DFT results

At the DFT-LDA level, GaLiO4Si [I212121, no. 24] (at 3 GPa) (remark: doubtful) shows a hole mass (harmonic mean over directions) of 4.275 m_e.
According to rev-vdW-DF2, F2Ge [P212121, no. 19] has a hole mass (harmonic mean over directions) of 2.422 m_e.
At the r2SCAN+D3(BJ) level, Al2InN6Sc3 [Cm, no. 8] (+0.75% biaxial strain in the (001) plane) (remark: doubtful) shows a hole mass (harmonic mean over directions) of 0.672 m_e.
According to GLLB-SC, ordered SnS0.5Se0.25Te0.25 [Pm, no. 6] (+0.5% biaxial strain in the (100) plane) has a hole mass (harmonic mean over directions) of 0.441 m_e.
At the DFT (PBE) level, MgZnO2 [Pm] (+1% biaxial strain in the (010) plane) shows a hole mass (harmonic mean over directions) of 0.910 m_e, an energy relative to the unstrained cell of 1.312 meV/atom and a mean in-plane stress, positive in tension of 1.688 GPa.
According to DFT-LDA, ordered Y3Sc0.5In0.5N4 [C2/m, no. 12] has a hole mass (harmonic mean over directions) of 0.541 m_e.
At the DFT (PBEsol) level, S3SeTe2Zn6 [P3m1, no. 156] (-0.8% biaxial strain in the (0001) plane) (remark: doubtful: the gap is so narrow that the bands may be inverted) shows a hole mass (harmonic mean over directions) of 0.281 m_e.
According to GFN1-xTB (tight binding), ordered W0.5Mo0.5Se1.75Te0.25 [Pm, no. 6] (-0.75% biaxial strain in the (100) plane) (remark: doubtful: it relaxed to a cell whose proportions differ from the given one's by over 8%) has a hole mass (harmonic mean over directions) of 0.716 m_e, an energy relative to the unstrained cell of 1.052 meV/atom and a mean in-plane stress, positive in tension of -1.229 GPa.